DFT results

slab model of the orthorhombic Pca21 Hf0.5Zr0.5O2 (001) surface (free-standing, 6 cation layers), polar along c, alternating Hf/Zr cation planes, 26 Å² surface cell with 4 H2O added per face, faces named after the polarization direction as cut by HSE06 on r2SCAN+rVV10 geometries (remark: not checked against measurements; the film left that phase as it relaxed, and what it became depends on the search; some molecules are loosely bound and turn easily; sensitive to the arrangement of H) -> ΔE_vac (P+ surface minus P− surface) 0.01 eV
slab model of the orthorhombic Pca21 ZrO2 (001) surface (free-standing, 3 cation layers), c as the polar axis, uptake of 2 H2O per surface plus transfer of 1 H⁺ from the positive to the negative surface, cell area 27 Å² by r2SCAN+rVV10 (remark: not checked against measurements; sensitive to the arrangement of H) -> ΔE_vac (P+ surface minus P− surface) 0.32 eV
a free-standing (111) film of 5 cation layers cut from polar orthorhombic (Pca21) HfO2, polar axis c, with 2 × (O replaced by 2 F) on each face per 45 Å² cell by r2SCAN+rVV10 (remark: not checked against measurements; it may have no barrier to the lower form; only metastable) -> ΔE_vac (P+ surface minus P− surface) -1.66 eV, ionisation potential shift relative to the clean slab (measured from the bulk valence band maximum, averaged over the two faces) 1.67 eV